Computed values

Se4 Ti5 (I4/m), (110) face; RPBE; adsorption energy of H by RPBE 0.04 eV
P5 Pr7 Te1 (Cmcm); r2SCAN (remark: 4f moments left out; the magnetic order is undecided); magnetic moment 0.05 μB/atom
Ru3Sn (P4/mmm); r2SCAN; density 11.62 g/cm³; energy above competing phases 287 meV/atom; cohesive energy 5.29 eV/atom; states at Fermi level 0.75 per eV per atom
AlB2-type chromium diboride; PBEsol; density 5.45 g/cm³; energy above competing phases 80 meV/atom; states at Fermi level 0.51 per eV per atom [measured: density = 5.15 g/cm³]